DFT results

When a free-standing 2D crystal of orthorhombic antimony(III) telluride (Pnma) (2 layers) is calculated with PBE+D3(BJ), the E_vac − E_CBM is 4.07 eV.
When the (0 1 0) surface plane of monoclinic Al₆As₅P (Cm) (18.1 Å film) is calculated with PBE+D3(BJ), the E_vac − E_CBM is 4.21 eV.
When a free-standing 2D crystal of monoclinic SnGeSe₄ (P2/m) (1 layer) is calculated with DFT (LDA), the E_vac − E_CBM is 5.72 eV.
We ran DFT-PBE on the (110) surface of AlN (Fm-3m) (4.3 Å film) and found that its E_vac − E_CBM is 4.36 eV. As measured, AlN (wurtzite, P63mc) has an electron affinity of 1.9 eV (298 K).
When the (112̄0) surface plane of trigonal Ga₃AsSb₂ (P3m1) (6.4 Å film) is calculated with DFT-PBE, the E_vac − E_CBM is 4.52 eV.
We ran HSE06@PBE on the (112̄0) surface plane of rhombohedral yttrium orthoaluminate (R3̄c) (8.0 Å film) and found that its E_vac − E_CBM is 2.17 eV.
We ran DFT-PBEsol on the (0 0 1) surface plane of tetragonal sodium tetrathiostannate (P4̄2₁c) (13.9 Å film) and found that its E_vac − E_CBM is 3.85 eV.
When the (112̄0) surface plane of trigonal SnSiGe₂ (P3m1) (8.2 Å film, hydrogen-capped) is calculated with DFT-PBE, the E_vac − E_CBM is 3.40 eV.